First-principles data

1. clean Ru(0001) surface, C atom (bonded to 2 H and 2 C; one of 2 alike) of intact adsorbed BuOH, coverage 0.99 per nm²: r²SCAN+rVV10 shortest C-H bond distance 1.10 Å, C-H bond length (max) 1.11 Å, C-C bond distance 1.52 Å, height relative to the topmost heavy atom of the surface before adsorption 3.3 Å
2. bare Mo(110), C atom (in C5H15N2Si; bonded to 3 H and N; C-N 1.45 Å; one of 2 alike) of reacted SiMe2(NMe2)2 (split into C5H15N2Si (on Mo) and CH3 (on Mo)), coverage 0.89 per nm²: r²SCAN+rVV10 (remark: other products may be lower) shortest C-H bond distance 1.09 Å, C-H bond length (max) 1.10 Å, height relative to the topmost heavy atom of the surface before adsorption 3.6 Å
3. hydroxylated monoclinic HfO2(-111), with 2.3 terminal OH and 2.3 bridging OH per nm², C atom (bonded to 2 H and 2 C; one of 2 alike) of intact adsorbed tricarbonyl(1,3-cyclohexadiene)ruthenium, coverage 0.76 per nm²: r²SCAN+rVV10 shortest C-H bond distance 1.09 Å, C-H bond length (max) 1.10 Å, minimum bond distance r_min(C–C) 1.51 Å, longest C–C bond length 1.54 Å, height relative to the topmost heavy atom of the surface before adsorption 5.1 Å
4. amorphous Si3N4 with areal densities of 4.3 × 10¹⁴ NH2/cm² and 4.3 × 10¹⁴ NH/cm², C atom (bonded to 3 H and O; one of 4 alike) of intact adsorbed Hf(OMe)4, coverage 0.86 per nm²: r²SCAN+rVV10 (remark: one small patch, and a learned potential made the glass; the surface is metastable, as it has a lower form) shortest C-H bond distance 1.09 Å, C-H bond length (max) 1.10 Å, internuclear distance of the carbon-oxygen bond 1.41 Å, height relative to the topmost heavy atom of the surface before adsorption 0.5 Å
5. α-cristobalite SiO2(101) with 4.9 single silanols per nm², C atom (in C8H24N4Ta; bonded to 3 H and N; one of 8 alike) of the adsorbed product of the step O-H* + Ta(NMe2)5 → O-Ta(NMe2)4* + HNMe2, coverage 0.61 per nm²: r²SCAN+rVV10 (remark: the product may have lower forms) shortest C-H bond distance 1.09 Å, C-H bond length (max) 1.10 Å, internuclear distance of the carbon-nitrogen bond 1.46 Å, height relative to the topmost heavy atom of the surface before adsorption 3.7 Å
6. hydroxylated (0001) surface of α-Al2O3 with a bridging OH density of 15.3 nm⁻², C atom (bonded to 3 H and Al; one of 2 alike) of intact adsorbed AlMe2F, coverage 0.73 per nm²: r²SCAN+rVV10 shortest C-H bond distance 1.09 Å, C-H bond length (max) 1.10 Å, internuclear distance of the carbon-aluminum bond 1.97 Å, height relative to the topmost heavy atom of the surface before adsorption 2.8 Å
7. ZrO2(-111) (monoclinic, hydroxylated, bridging OH at 4.5 nm⁻²), C atom (bonded to 3 H and N; one of 2 alike) of intact adsorbed SiMe3(NMe2), coverage 0.75 per nm²: r²SCAN+rVV10 (remark: a bond of the surface opens) shortest C-H bond distance 1.09 Å, C-H bond length (max) 1.10 Å, internuclear distance of the carbon-nitrogen bond 1.48 Å, height relative to the topmost heavy atom of the surface before adsorption 1.4 Å
8. pristine RuAl(110), C atom (in C2H6Al; bonded to 3 H and Al, and to Ru of the surface) of reacted AlMe2Cl (split into C2H6Al (on Ru) and Cl (on Al and Ru)), coverage 1.00 per nm²: r²SCAN+rVV10 (remark: other products may be lower) shortest C-H bond distance 1.09 Å, C-H bond length (max) 1.10 Å, internuclear distance of the carbon-aluminum bond 2.16 Å, bond length between adsorbate C and surface Ru 2.32 Å, height relative to the topmost heavy atom of the surface before adsorption 2.4 Å